DFT results

With r2SCAN, we obtain for Sr3Ca4 (Immm) a states at the Fermi level per eV per atom of its element (Sr 4d) of 0.98 and a states at the Fermi level per eV per atom of its element (Ca 3d) of 0.64.